First-principles data

Task: estimate the rev-vdW-DF2//r2SCAN+rVV10 result for the etch step ClF3(g) → Cl (on 1 Al and 2 Ru) + F (on 1 Al and 2 Ru) + F (on 1 Ru) + F (on 2 Al) (ClF3 breaking its Cl-F bond) on clean RuAl(110) surface (1.00 nm² cell) (remark: not checked against measurements; its electronic state is in doubt; r2SCAN+rVV10's magnetism here may be an artefact).
Answer: reaction energy ΔEr from the isolated reactants to the product -9.36 eV

Task: estimate the r2SCAN+rVV10//rev-vdW-DF2 result for Al(CH3)2* + WF6* → Al(CH3)2F* + WF5* on W(110) (remark: this method puts whole depositions too far uphill; an adsorbed state has a lower form, perhaps behind a barrier; a bond is so stretched that an adsorbate may be little more than its pieces).
Answer: surface reaction energy ΔE, each adsorbate in its own cell -2.78 eV

Q: What does rev-vdW-DF2//r2SCAN+rVV10 give for the etch step (*Si)SiF3 + F2(g) → *SiF + SiF4(g) (F2 breaking the last Si-Si back bond; once the site has reacted with 2 HF) on Si(111) covered by 1 ML H (one per top Si atom) (1.15 nm² cell) (remark: not checked against measurements)?
A: The ΔEr from isolated reactants to desorbed products is -7.73 eV.

Task: estimate the RPBE//rev-vdW-DF2 result for the reaction between Al(CH3)2Cl and Co(tmeda)Cl2 giving Al(CH3)2Cl2 and Co(tmeda)Cl on the Al/Co-terminated (110) facet of CoAl (all species adsorbed) (tmeda: tetramethylethylenediamine) (remark: this method puts whole depositions too far uphill; may include the slab's own magnetism; a bond is so stretched that an adsorbate may be little more than its pieces; a pose with a barely broken bond is lower).
Answer: surface reaction energy ΔE, each adsorbate in its own cell -0.83 eV

Q: What does HSE06-D3(BJ)//r2SCAN+rVV10 give for the reaction O-H* + HfCp2Cl2 → O-Hf(C5H5)Cl2* + CpH (HfCp2Cl2 = dichlorobis(cyclopentadienyl)hafnium) on β-Si3N4(0001) with surface group densities of 6.0 nm⁻² (OH) and 6.0 nm⁻² (NH) (1.50 nm² cell) (remark: not checked against measurements; the slab has a lower form)?
A: The reaction energy from the separated reactants to the adsorbed products is -0.72 eV, the overall energy change of reaction from isolated reactants to isolated products is -0.58 eV and the desorption energy of the gaseous by-product is 0.14 eV.

Task: estimate the rev-vdW-DF2 result for the reaction Ir(C2H4)2(Cp)* → Ir(C2H4)2* + (Cp)* on Al/Ir-terminated IrAl(110) (remark: this method puts whole depositions too far uphill).
Answer: surface reaction energy ΔE, each adsorbate in its own cell -1.97 eV

Task: estimate the HSE06-D3(BJ)//r2SCAN+rVV10 result for the reaction H* + H* → H2(g) (recombinative desorption) at the two atoms of one dimer (Ge-H and Ge-H) on otherwise bare Si(001)-(2×1) (2.36 nm² cell) (remark: not checked against measurements; other bonds change too; the surface rearranged as it relaxed).
Answer: net reaction energy to the desorbed, separated products 1.30 eV, reaction energy to the adsorbed products, before desorption 1.19 eV and desorption energy of the gaseous product 0.12 eV

Q: What does RPBE//rev-vdW-DF2 give for the loss of one H atom from adsorbed CH3N(CH2)CHCN(CH3)CH3 to the Co(0001) surface, leaving CH3N(CH)CHCN(CH3)CH3* and H* (remark: not checked against measurements)?
A: The surface reaction energy ΔE, each adsorbate in its own cell is -0.04 eV.

Q: What does RPBE//r2SCAN+rVV10 give for the reaction AlMe2* → AlMe* + Me* (further dissociation; following AlMe3 → AlMe2* + Me*; the grafted Al is bonded to three Mo of the surface) on clean Mo(110) (1.12 nm² cell) (remark: not checked against measurements)?
A: The reaction energy is -0.15 eV and the reaction energy into the product at the optimal site identified is -0.55 eV.

Task: estimate the HSE06-D3(BJ)//r2SCAN+rVV10 result for the reaction [C4H9S]* + Ru(EtCp)2 → EtCp* + [C4H9S]Ru(EtCp) (Ru(EtCp)2 = bis(ethylcyclopentadienyl)ruthenium) at a full inhibitor layer of butanethiol (bound by BuSH + OH* → C4H9S* + H2O; 3.1 per nm²), less one molecule per cell, on amorphous Ta2O5 with 4.7 OH per nm² (1.27 nm² cell) (remark: not checked against measurements; one patch of a glass that a learned potential made; the slab has a lower form).
Answer: overall energy change of reaction from isolated reactants to isolated products 1.49 eV

Task: estimate the rev-vdW-DF2//r2SCAN+rVV10 result for the reaction O-H* + HfCl4 → O-HfCl3* + HCl at a full inhibitor layer of hexanethiol (bound by HexSH + OH* → C6H13S* + H2O; 4.2 per nm²), less one molecule per cell, on amorphous HfO2 with 6.7×10¹⁴ OH/cm² (1.19 nm² cell) (remark: not checked against measurements; one patch of a glass that a learned potential made).
Answer: reaction energy from the separated reactants to the adsorbed products -0.96 eV

Task: estimate the optB88-vdW//rev-vdW-DF2 result for the dissociation step SiH3SiH2(a) → SiH3(a) + SiH2(a) on the Si-terminated C49-TiSi2(021) slab (bulk cell with a < c < b) (remark: not checked against measurements).
Answer: surface reaction energy ΔE, each adsorbate in its own cell -0.47 eV

Task: estimate the RPBE//r2SCAN+rVV10 result for the reaction Ru(EtCp)2 → C14H17Ru* + H* (by C-H scission, on the surface's metal atoms; Ru(EtCp)2 = bis(ethylcyclopentadienyl)ruthenium) on bare TiN(100) (1.16 nm² cell) (remark: not checked against measurements).
Answer: reaction energy to the adsorbed products relative to the separated reactants (annealed surface) 1.69 eV

Task: estimate the optB88-vdW//r2SCAN+rVV10 result for the reaction MoO2Cl2 → MoOCl2* + O* at a full inhibitor layer of butylphosphonic acid (bound by BuPO3H2 → PC4H10O3* + ½ H2; 5.7 per nm²) on clean Ru(0001) (1.57 nm² cell) (remark: not checked against measurements; includes a rearrangement of the surface; other bonds change too; the inhibitors move aside, over an unknown barrier; the reference layer relaxed to a lower form).
Answer: reaction energy from the separated reactants to the adsorbed products -0.34 eV

Task: estimate the optB88-vdW//rev-vdW-DF2 result for the dissociation of Al(N(CH3)2)3Cl* into Al(N(CH3)2)3* and Cl* on Al-terminated θ-CuAl2(001) (remark: this method puts whole depositions too far uphill).
Answer: surface reaction energy ΔE, each adsorbate in its own cell 0.32 eV

Q: What does RPBE//r2SCAN+rVV10 give for the etch step HCl(g) → Cl (on 1 Ti) + H (on 1 C) (HCl breaking its H-Cl bond) on clean TiC(100) surface (1.21 nm² cell) (remark: not checked against measurements)?
A: The reaction energy ΔEr from the isolated reactants to the product is -0.65 eV.

Task: estimate the optB88-vdW//rev-vdW-DF2 result for the reaction Rh(EtCp)(chd)* + H* → Rh(chd)* + EtCpH* on Rh(111) (EtCpH: 1-ethylcyclopentadiene, chd: 1,3-cyclohexadiene) (remark: this method puts whole depositions too far uphill).
Answer: surface reaction energy ΔE, each adsorbate in its own cell -1.52 eV

Task: estimate the r2SCAN+rVV10//rev-vdW-DF2 result for the elementary step TiBr* + H* → Ti* + HBr* on Al3Ti(110) with Al termination (remark: this method puts whole depositions too far uphill; the program warned about an electronic state).
Answer: surface reaction energy ΔE, each adsorbate in its own cell 2.49 eV

Q: What does rev-vdW-DF2 give for the dissociation of SiCl2OCH(CH2N(CH3)2)(CH3)* into dmap* and SiCl2* on the Ni-terminated δ-Ni2Si(100) surface (axes b < a < c) (dmap: 1-dimethylamino-2-propoxide) (remark: not checked against measurements)?
A: The surface reaction energy ΔE, each adsorbate in its own cell is 0.40 eV.

Q: What does RPBE//r2SCAN+rVV10 give for the reaction SnH3* → SnH* + H2(g) (elimination from an adsorbed fragment; the group's H leaves with one of its own H atoms) at two bonded surface atoms (Ge-SnH3 and Ge-H) on otherwise H-covered Ge(110) (1.36 nm² cell) (remark: not checked against measurements; the surface rearranged as it relaxed)?
A: The net reaction energy to the desorbed, separated products is 0.13 eV, the reaction energy to the adsorbed products, before desorption is 0.17 eV and the desorption energy of the gaseous product is -0.04 eV.

Q: What does rev-vdW-DF2//r2SCAN+rVV10 give for the etch step (*C)SiH3 + H(g) → *CH + SiH3(g) (H• breaking the last Si-C back bond, from the C side; once the site has reacted with 2 H2) on 4H-SiC(0001) surface with each topmost Si atom terminated by one H atom (0.98 nm² cell) (remark: not checked against measurements; may include the relief of strain in an etched pit; on the hexagonally stacked one of this polytype's two terraces)?
A: The relative energy of the separated products (separated reactants = 0) is -2.02 eV.

Task: estimate the optB88-vdW//rev-vdW-DF2 result for the reaction Al(C2H5)F* → AlF* + C2H5* on Al/Rh-terminated RhAl(110) (remark: this method puts whole depositions too far uphill).
Answer: surface reaction energy ΔE, each adsorbate in its own cell 0.28 eV

Task: estimate the optB88-vdW//r2SCAN+rVV10 result for the reaction O-H* + SiH3(NiPr2) → O-SiH3* + HNiPr2 (SiH3(NiPr2) = (diisopropylamino)silane) on amorphous SiO2 with 4.1 OH per nm² (1.45 nm² cell) (remark: not checked against measurements; one patch of a glass that a learned potential made; the reference surface relaxed to a lower form; the slab has a lower form).
Answer: reaction energy from the separated reactants to the adsorbed products -1.37 eV, overall energy change of reaction from isolated reactants to isolated products -0.70 eV and desorption energy of the gaseous by-product 0.67 eV

Q: What does optB88-vdW//rev-vdW-DF2 give for CH3CHC(O)CCHCHC* + O* → CH3CC(O)CCHCHC* + OH* on Ir(111) (remark: not checked against measurements)?
A: The surface reaction energy ΔE, each adsorbate in its own cell is 0.33 eV.